DFT results

- rhombohedral ScHf4N5 [R-3m], indium dissolved at low concentration: r2SCAN solution energy of In on the Hf site 2.82 eV, enthalpy of solution of In substituting for Hf at the solubility limit 2.82 eV, ΔV per In-for-Hf substitution 2.4 Å3
- Hf4C3N [R-3m], dilute In solute: r2SCAN solution energy of In on the Hf site 2.85 eV, enthalpy of solution of In substituting for Hf at the solubility limit 2.85 eV, ΔV per In-for-Hf substitution 2.8 Å3